## In2AlGaO6 (Cm)
r2SCAN results
remark: doubtful: it includes the strain energy of another functional's geometry
energy of mixing ΔE_mix (reference states: InGaO3 and InAlO3, both in space group Cm): -1.874 meV/atom